- the gas-phase dissociative electron attachment e⁻ + SiMe2(NC4H8) → SiMe(NC4H8) + CH3⁻, ligand: pyrrolidino: B2GP-PLYP-D3(BJ)//ωB97X-D3(BJ) (remark: not checked against measurements) thermodynamic threshold (T = 0 K) 2.07 eV
- polar orthorhombic (Pca21) ZrO2, (111) film at +3% biaxial strain, lowest unconstrained path found for polarization reversal in 32 formula units: DFT-r2SCAN (remark: not checked against measurements) ferroelectric switching barrier 11.7 meV per formula unit
- Ru(0001) with adsorbed SiO: detailed balance with unit sticking on rev-vdW-DF2 (remark: this method missed its lab check on binding energies) desorption rate constant at 200 °C, log10(k/s⁻¹) -12.6, desorption rate constant at 300 °C, log10(k/s⁻¹) -7.6, desorption rate constant at 400 °C, log10(k/s⁻¹) -4.1
- hafnium-doped zinc blende AlN, 18.8% of cation sites, with vacancy compensation on 6.25% of cation sites, stress-free, one quasi-random Al36Hf9N48 cell: HSE06 on r2SCAN+rVV10 geometries (remark: not checked against measurements) energy difference from the wurtzite phase, E − E_wurtzite 98.9 meV per formula unit
- amorphous phase of InGaZnO4 (3 K/ps quench), 24 In atoms, defect-free, quenched sample 2: LAK on r2SCAN geometries (remark: such values missed their lab check, which had only other elements; a learned potential made the glass) average magnitude of the ¹¹⁵In quadrupole coupling constant C_Q over all In atoms 211 MHz, ¹¹⁵In QCC C_Q (mean magnitude over the 10 atoms with an oxygen coordination number of 5) 206 MHz, ¹¹⁵In QCC C_Q (mean magnitude over the 11 atoms with an oxygen coordination number of 6) 196 MHz
- C3≡Si• dangling bond near the SiO2/4H-SiC polar-face interfaces, model 2, 0.7 Å into the 4H-SiC from interface 1, the Si face, (0001), of 4H-SiC against SiO2, total charge 0, reaction: Si• + H2 → Si-H + H: LC-ωPBE (remark: one path at one site in one model; the same calculation in HSE06 missed its lab check) ΔE_IS vs. DB⁰ + H2(g) 0.55 eV, TS energy referenced to the separated reactants, neutral dangling bond and gas-phase H2 1.11 eV, E_FS relative to neutral DB + H2(g) 1.00 eV, reaction energy ΔE_r with non-interacting reactants and non-interacting products 0.67 eV
- non-crystalline In–Ga–Zn oxide with [In]:[Ga]:[Zn] = 1:3:2, O atom (bonded to 2 Ga and 1 Zn at 1.81 to 2.07 Å) (the lower in coupling of 2 such), defect-free, quenched sample 7: DFT-r2SCAN (remark: such values missed their lab check; a learned potential made the glass) ¹⁷O QCC (C_Q) 3.94 MHz, asymmetry parameter η of the electric field gradient tensor 0.32
- single Cu adatom on the Cu_0.75Au_0.25 surface alloy on Cu(100) (alloyed in the top layer only): r2SCAN+rVV10 (remark: the added element's arrangement is assumed) closest Cu separation at the diffusion saddle point (lowest-barrier hop) 2.27 Å, adatom height at the transition state of the easiest hop, relative to the clean surface's outermost atom 1.78 Å, Bader charge at the saddle point of the lowest-barrier hop 0.13 e, absolute Hirshfeld spin moment of the adatom at the saddle point of the easiest hop 0.00 μ_B
- cleavage of hydrogen from surface-bound SiH3CH3, with SiH2CH3 and H both staying adsorbed, on NbSi2(10-12) terminated by silicon: harmonic transition-state theory on RPBE//rev-vdW-DF2 decadic logarithm of the forward rate coefficient in s⁻¹ at 200 °C 13.0, decadic logarithm of the forward rate coefficient in s⁻¹ at 300 °C 13.1, decadic logarithm of the forward rate coefficient in s⁻¹ at 400 °C 13.1, base-10 logarithm of the per-site reverse rate constant in s⁻¹ at 300 °C and unit coverages 7.7, log10 of the reactive sticking coefficient at 300 °C -2.9
- In-alloyed AlN in the layered hexagonal phase (layers held flat, 8.33% In on cation sites, ordered in full columns along c), stress-free, Al44In4N48 cell: DFT (LDA) (remark: not checked against measurements) energy difference from the wurtzite phase, E − E_wurtzite 255.7 meV per formula unit
- otherwise clean Si(001)-(2×1) surface, band of the Si-Cl stretch of Cl bonded to Si (mixed with the motion of the slab's own bonds; one mode per cell) at the reacting site before the step Cl* + H* → HCl(g) (at the two atoms of one dimer (Si-Cl and Si-H)), 2.4 nm² cell: r2SCAN+rVV10 harmonic frequency ω 522 cm-1, harmonic vibrational frequency upon H-to-D isotopic substitution 534 cm-1
- Ce-substituted Pca2₁ HfO2, 12.5% of cation sites, (111) film at +2% biaxial strain, one quasi-random Hf28Ce4O64 cell, single domain, axis 1 the long one and 3 along the polarization as counted from fluorite: r2SCAN+rVV10 (remark: not checked against measurements) C11 294 GPa, C22 377 GPa, C33 371 GPa, C23 122 GPa, C13 84 GPa, C12 112 GPa
- amorphous SiO2 surface bearing 4.1 OH groups per nm², reaction O-H* + MoF6 → O-MoF5* + HF at a full inhibitor layer of acetylacetone (enol) (bound by Hacac → C5H7O2* + H*; 0.7 per nm²), 1.45 nm² cell, gas at 10 Pa: transition-state theory on rev-vdW-DF2//r2SCAN+rVV10 (remark: not checked against measurements; one patch of a glass that a learned potential made; the slab has a lower form; with estimated vibrations) log10(net TOF / s⁻¹) at 250 °C, without competing reactions -1.9, log10(net TOF / s⁻¹) at 400 °C, without competing reactions -1.3, log10(net TOF / s⁻¹) at 550 °C, without competing reactions -0.8
- OH-covered 4H-SiC (0001) face (one OH per topmost silicon atom), surface O atom (bonded to Si, and to Zr of the adsorbate; 0.1 Å above the adsorbate-free surface's top heavy atom) beside reacted Zr(NMe2)4 (turned into C8H26N4Zr (with H2 from the slab, on O)), coverage 1.02 per nm²: HSE06 ΔSCF on r2SCAN+rVV10 geometries (remark: its lab check passed, but had no case like this; an idealized termination; other products may be lower) O 1s BE (vs. E_vac of the adsorbate-free surface, one-point calibration to experiment) 535.00 eV
- wurtzite GaN(0001) sandwiched between short-circuited Ti(0001) electrodes, 8 cation planes thick, hcp Ti strained to fit the film, single domain: r2SCAN+rVV10 (remark: not checked against measurements; an electrode reconstructed; an interface reacted) out-of-plane strain ε_33 at the film's midplane (reference: bulk at the same in-plane lattice) 0.1 %
- amorphous HfO2 between W(110) electrodes, Hf atom (bonded to 6 O at 2.04 to 2.25 Å; 3.1 Å into the amorphous HfO2 from the electrode's outer plane) in a stack: r2SCAN ΔSCF (remark: atoms' shifts narrowly missed their lab check; one small model of the interface; the stack has a lower, rebuilt form; the oxide's binding energies are probably too high) E_B^F(Hf 4f, solid) − E_B^V(Hf 4f, HfF4 gas) -8.71 eV